compound & case & functional & remark & log10 of net reaction events per site per second at 150 °C, disregarding competing reactions & log10 of net reaction events per site per second at 250 °C, disregarding competing reactions & log10 of net reaction events per site per second at 350 °C, disregarding competing reactions \\
\hline
methylated amorphous SiO$_2$ with 2.8 Si-CH$_3$/nm² and 1.4 OH/nm² (model of SiOCH) & reaction O-H* + Ru(EtCp)2 → O-Ru(EtCp)* + EtCpH (Ru(EtCp)2 = bis(ethylcyclopentadienyl)ruthenium) at a full inhibitor layer of methanesulfonic acid (bound by MeSO3H + OH* → CH3SO3* + H2O; 0.7 per nm²), A = 1.45 nm², P = 10 Pa & transition-state theory on r2SCAN+rVV10 & not checked against measurements; one patch of a glass that a learned potential made; the slab may have a lower form; with estimated vibrations & -23.7 & -18.5 & -15.3 \\